DFT results

Task: estimate the r2SCAN meta-GGA result for the (010) surface of monoclinic Cd2 Hg3 Te6 Zn1 (Cm) (20.2 Å film) (remark: doubtful: it includes the strain energy of another functional's geometry).
Answer: surface energy σ 0.2 J/m2

Q: What does GGA-PBEsol give for the (001) surface of cubic zirconium mononitride (6.9 Å film) (remark: doubtful: it includes the strain energy of another functional's geometry)?
A: The surface energy σ is 1.6 J/m2.